Computed values

At the MACE-MPA-0 (machine-learned potential) level, Ba3V2O6 (I4/mmm, no. 139) shows a volume per atom of 16.4 Å³/atom.
According to hybrid DFT (HSE06), PbB2HfO6 (R-3, no. 148) has a computed smallest direct gap of 5.861 eV and a m_h* (harmonic average over directions) of 1.483 mₑ.